[r²SCAN+rVV10] α-cristobalite SiO₂(101) with a single-silanol density of 4.9 nm⁻², reaction Zn-O-H* + SiH(NMe2)3 → Zn-O-SiH(NMe2)2* + HNMe2 (next cycle's ligand exchange; following O-H* + ZnMe2 → O-ZnMe* + CH4 and then O-ZnMe* + H2O → O-Zn(OH)* + CH4; the grafted Zn is bonded to one O and one OH of the surface), 1.63 nm² supercell (remark: the reference surface relaxed to a lower form): length of the new Si-O bond in the product = 1.68 Å